* the reaction (CH3)2NNH2* → N(CH3)2* + NH2* on Ir(111) precovered with 1.9 (EtCp) per nm², 1.61 nm² cell: harmonic transition-state theory on RPBE//rev-vdW-DF2 (remark: may be too fast, as any rise to the separated fragments isn't counted) log10 k_f(200 °C) in s⁻¹ 8.7, log10 k_f(300 °C) in s⁻¹ 9.3, log10 k_f(400 °C) in s⁻¹ 9.7
* H₂* + F* → HF* + H* over Rh(111) at an F precoverage of 11.9 per nm², 1.01 nm² cell: harmonic transition-state theory on optB88-vdW//rev-vdW-DF2 (remark: the same calculation in rev-vdW-DF2 missed its lab check on clean surfaces' barriers) 200 °C forward rate constant per site at unit coverages, log10(k/s⁻¹) 10.3, 300 °C forward rate constant per site at unit coverages, log10(k/s⁻¹) 10.7, 400 °C forward rate constant per site at unit coverages, log10(k/s⁻¹) 10.9
* CH₃CH₂I* dissociation to C₂H₅* + I* on I/Ru(0001) with an initial coverage of 4.9 I atoms/nm², 1.02 nm² cell: harmonic transition-state theory on optB88-vdW//rev-vdW-DF2 (remark: the same calculation in rev-vdW-DF2 missed its lab check on clean surfaces' barriers; further bonds break past the saddle) log10 k_f(200 °C) in s⁻¹ 10.9, log10 k_f(300 °C) in s⁻¹ 11.2, log10 k_f(400 °C) in s⁻¹ 11.4, log10 of the reverse rate constant in s⁻¹ at 300 °C, per site at unit coverages 6.4